Calculated properties

compound, symmetry, theory, result
tantalum niobium phosphide (TaNbP2), "R-3m, no. 166", r²SCAN, DOS near E_F (about ±0.2 eV) 0.715 states/eV per atom
HfNb4C5, R-3m, r2SCAN+rVV10, calculated electronic band gap 0.00 eV